MoO2F2 + CH3 → MoO2F + CH3F (abstraction, gas phase) was studied in PBE0-D3(BJ)//ωB97X-D3(BJ) (remark: the same calculation in ωB97M-V missed its lab check on transition metals' reaction enthalpies), where its reaction enthalpy at 298 K equals 84.6 kJ/mol. Within PBEsol, HfO2 in the orthorhombic Pbcn structure with 12.5% In and 12.5% Nb substitution on the cation sublattice (unstressed, disorder represented by a single Hf24In4Nb4O64 quasirandom cell) (remark: not checked against measurements) is found to have a shortest edge of the pseudocubic cell of 4.890 Å, a middle edge of the pseudocubic cell of 5.194 Å and a longest edge of the pseudocubic cell of 5.730 Å. a 180° domain wall of (100) orientation in HfO2 in its polar orthorhombic Pca2_1 structure (with the tetragonal pattern kept and the polar layers in register, under +2% biaxial strain normal to the polar axis) was studied in r2SCAN+rVV10 (remark: not checked against measurements), where its calculated band gap (of a single domain, on the supercell's k-mesh) equals 5.0 eV, its calculated band gap (with the walls, on the supercell's k-mesh) equals 4.9 eV, its valence band edge relative to a single domain's equals 0.04 eV and its conduction band edge relative to a single domain's equals -0.06 eV. Within r2SCAN+rVV10, the etch step (*Si)(*SiH)2SiF + HCl(g) → (*SiH)2SiClF + *SiH (HCl breaking the Si-Si back bond) on Si(110), with one H on each top Si atom (1.25 nm² cell) (remark: not checked against measurements) is found to have an adsorption energy before reaction (negative if bound) of -0.23 eV and a reaction energy (from the separated reactants to the product) of -0.63 eV. wurtzite AlN with La on 8.33% of the cation sites ((0001) film at +2% biaxial strain, one quasi-random Al44La4N48 cell) was studied in r2SCAN+rVV10, where its volume per cation site equals 22.80 Å³, its c/a ratio equals 1.544, its mean internal parameter u equals 0.3888 and its mean in-plane stress (positive if tensile) equals 7.5 GPa. Within transition-state theory on rev-vdW-DF2//r2SCAN+rVV10, the reaction AlMe2(OiPr) → AlMe(OiPr)* + Me* (AlMe2(OiPr) = isopropoxodimethylaluminium) at a full inhibitor layer of acetic acid (bound by AcOH → C2H3O2* + ½ H2; 7.4 per nm²) on bare (110) face of tungsten (cell footprint 1.48 nm², gas pressure set to 10 Pa) (remark: not checked against measurements; from a constrained structure, not a true saddle; the final products' energy is unknown; the inhibitors move aside, over an unknown barrier; with estimated vibrations) is found to have a log10 of the net rate per site in s⁻¹, ignoring competing reactions (150 °C) of -70.5, a log10 of the net rate per site in s⁻¹, ignoring competing reactions (250 °C) of -57.5 and a log10 of the net rate per site in s⁻¹, ignoring competing reactions (350 °C) of -48.7. the dissociation of adsorbed CH3CH2OH into adsorbed CH3CHOH and H on Cl-precovered Rh(111) (6.0 Cl atoms per nm²) (1.01 nm² surface supercell) was studied in rev-vdW-DF2 (remark: not checked against measurements), where its reaction energy (each species adsorbed separately) equals 0.26 eV. Within r2SCAN, an O atom (bonded to 1 In and 2 Ga; 3.10 Å from the defect) at an O vacancy (charge 0; the missing O was bonded to 4 Ga; nearest metals Ga at 1.3 Å, Ga at 1.6 Å, Ga at 2.3 Å, Ga at 2.3 Å and Ga at 3.4 Å) in amorphous In-Ga-O with In:Ga = 1:5 (remark: such values missed their lab check; a learned potential made the glass) is found to have a quadrupole coupling C_Q of ¹⁷O of 5.48 MHz and a field-gradient asymmetry η of 0.07. polar orthorhombic (Pca21) HfO2 with Y on 12.5% of the cation sites and compensating vacancies on 3.12% of the O sites, with the dopants clustered on neighbouring sites (stress-free, Hf28Y4O62 cell, single domain, axis 1 the long one and 3 along the polarization as counted from fluorite) was studied in r2SCAN+rVV10 (remark: not checked against measurements), where its elastic constant C44 equals 78 GPa, its elastic constant C55 equals 64 GPa and its elastic constant C66 equals 103 GPa. Within transition-state theory on optB88-vdW//r2SCAN+rVV10, tricarbonyl(2,3-dimethylbutadiene)ruthenium adsorbed on a full inhibitor layer of aniline (bound by aniline → C6H6N* + ½ H2; 1.9 per nm²), less one molecule per cell, on bare (0001) face of ruthenium (cell footprint 1.57 nm², gas pressure set to 10 Pa) (remark: not checked against measurements; with estimated vibrations) is found to have a log10 of the equilibrium fractional coverage by the intact molecule, ignoring reactions (250 °C) of 0.0. the reaction AlH2(N(CH3)2)* → AlH2* + N(CH3)2* on Al-terminated γ-TiAl(110) was studied in rev-vdW-DF2 (remark: this method puts whole depositions too far uphill), where its reaction energy (each species adsorbed separately) equals 0.32 eV. A vacant germanium site in zinc-blende SiGe (F-43m) (atomically ordered alloy, net magnetization 1 μB/cell (q = -1), 2 μB/cell (q = -2)) was studied in HSE06 (remark: the same atoms are lower as another defect; the spin is unsure), where its mass-weighted displacement ΔQ between the charge states (-1/-2) equals 3.28 amu^½ Å and its largest displacement of an atom between the charge states (-1/-2) equals 0.19 Å.